{"formula": "MoHCp(CO)3 adsorbed on Mo(110) precovered with 1.7 (Cp) per nm²", "case": "1.75 nm² of surface per periodic cell", "xc": "rev-vdW-DF2", "remark": "an adsorbed state may be short-lived; it may split as it lands", "longest C–O bond in the adsorbed species [Å]": 1.36, "Mo–H bond length in the adsorbate [Å]": 1.94}